Computed values

With HSE, we obtain for the (100) Hf₂Ga₂Al surface (Fdd2) (9.3 Å thick film) a N(E) within ~0.2 eV of EF of 0.466 states/eV per atom. Calculations on the (110) Ca₅Pd₄Ag surface (P4/mmm) (7.4 Å thick film) with r²SCAN yield a N(E) within ~0.2 eV of EF of 0.345 states/eV per atom. With HSE12s+SOC, we obtain for the (110) Ti₂RuAu surface (P4/mmm) (8.6 Å thick film) a N(E) within ~0.2 eV of EF of 0.741 states/eV per atom. Calculations on a (001) film of Tm (about 8 Å thick, with La for the outermost Tm) with r²SCAN (remark: doubtful: the cell isn't fully relaxed) yield a N(E) within ~0.2 eV of EF of 2.137 states/eV per atom, a spin polarization around the Fermi energy of -57.76 % and a maximum local spin moment of 2.030 Bohr magnetons. With HISS, we obtain for the (100) Ba₆Au₂Al surface (Fmmm) (8.5 Å thick film) a N(E) within ~0.2 eV of EF of 0.820 states/eV per atom. With SCAN+rVV10, we obtain for a 2D form of CuNb₂Se₆ (C2/m) (layer count 1) a N(E) within ~0.2 eV of EF of 0.381 states/eV per atom. With GGA-PBEsol, we obtain for YZn₄Ga₂ (Cmmm) a N(E) within ~0.2 eV of EF of 0.281 states/eV per atom. With optB88-vdW, we obtain for Y₃RhIn₂Al₃ (P6̄2m) (remark: doubtful) a N(E) within ~0.2 eV of EF of 0.415 states/eV per atom.